DFT results

revPBE predicts that L12 Ni3Si (at a pressure of 5 GPa) has an average Fermi velocity of 1.645 10⁵ m/s.
DFT-r2SCAN predicts that fcc Pd (remark: doubtful: it includes the strain energy of another functional's geometry) has a ΔE vs. HCP of -39.30 meV atom⁻¹.
DFT-PBEsol predicts that GaScO3 [R-3] (-1.5% uniaxial strain along [11-20]) has a ΔE vs. the undeformed cell of 1.658 meV atom⁻¹ and a uniaxial normal stress (compression negative) of -3.118 GPa.
DFT-PBEsol gives Ti2NbCN2 [I4mm] a V/N of 9.9 A^3/atom.
DFT-PBEsol gives pyrite-type PtP2 [Pa-3] (-1.5% (001) biaxial strain) an electron effective mass m* of 0.96 m_e.
MACE-MPA-0 (machine-learned potential) predicts that Sr2TiGeO6 [Fm-3m] has a wavenumber of the lowest-lying optical phonon at the Brillouin zone centre (negative if imaginary) of 32.43 1/cm.
PBE+D3(BJ) gives WReS2Se2 [P-6m2] (-1.6% (11-20) biaxial strain) a V/N of 17.6 A^3/atom.
vdW-DF-cx gives GaAlNP [R3m] (remark: doubtful: it includes the strain energy of another functional's geometry) an E_f of -0.51 eV/atom.